Simulation summary

PBEsol gives Au₂CdZn₃AlGaS₈ in P1 a ρ_calc of 5.342 g/cm³, a mean nearest-neighbour distance of 2.312 angstrom, a cell length a of 6.383 angstrom, a unit cell dimension b of 6.621 angstrom, a c-axis length of 7.766 angstrom and an average distance from the Au site to its 4 nearest neighbors of 2.491 angstrom.
r2SCAN gives ordered SnS₀.₇₅Se₀.₂₅ in Pmmm a ρ_calc of 5.374 g/cm³, a mean nearest-neighbour distance of 2.906 angstrom, a cell length a of 4.134 angstrom, a unit cell dimension b of 5.877 angstrom, a c-axis length of 8.268 angstrom and an average distance from Sn to its 6 nearest neighbors of 2.928 angstrom.